Computed values

HISS gives C on Si's site near the interface of SiO2 on 4H-SiC(11-20) (0.9 Å into the 4H-SiC from interface 1) (remark: one site in one model; the same calculation in HSE06 missed its lab check) an E(+1/0) − E_V in terms of the 4H-SiC valence band edge of 0.07 eV and an E(0/-1) − E_V in terms of the 4H-SiC valence band edge of 3.49 eV.